Computed values

[transition-state theory on rev-vdW-DF2//r²SCAN+rVV10] (2×1) Si(100) with one hydrogen atom chemisorbed on each atom of the surface dimers, etch step (*Si)2(*SiH)CH + HCl(g) → (*Si)2CH2 + *SiHCl (HCl breaking the C-Si dimer bond; C in place of the reacting Si atom), simulation box with 1.18 nm² in-plane area (remark: r2SCAN+rVV10 missed its lab check on barriers): common logarithm of the rate in s⁻¹ per empty site for crossing the barrier from the gas at 1 Torr and 25 °C = -19.1, common logarithm of the rate in s⁻¹ per empty site for crossing the barrier from the gas at 1 Torr and 250 °C = -9.6, common logarithm of the rate in s⁻¹ per empty site for crossing the barrier from the gas at 1 Torr and 600 °C = -4.3, base-10 logarithm of the first-order rate constant in s⁻¹ for reaction of the adsorbed reactant at 25 °C = -13.7, base-10 logarithm of the first-order rate constant in s⁻¹ for reaction of the adsorbed reactant at 250 °C = -2.6
[transition-state theory on HSE06-D3(BJ)//r²SCAN+rVV10 with a ωB97M-V cluster correction] (101) surface of α-cristobalite SiO₂ with a single-silanol density of 4.9 nm⁻², etch step (*O)3ZrF + H2O(g) → (*O)2ZrF(OH)···*OH (H2O adding across the Zr-O back bond; Zr in place of the reacting Si atom), simulation box with 1.63 nm² in-plane area (remark: r2SCAN+rVV10 missed its lab check on barriers): common logarithm of the rate in s⁻¹ per empty site for crossing the barrier from the gas at 1 Torr and 250 °C = 3.7, common logarithm of the rate in s⁻¹ per empty site for crossing the barrier from the gas at 1 Torr and 600 °C = 3.2, base-10 logarithm of the first-order rate constant in s⁻¹ for reaction of the adsorbed reactant at 25 °C = -0.8, base-10 logarithm of the first-order rate constant in s⁻¹ for reaction of the adsorbed reactant at 250 °C = 5.1, base-10 logarithm of the first-order rate constant in s⁻¹ for reaction of the adsorbed reactant at 600 °C = 8.3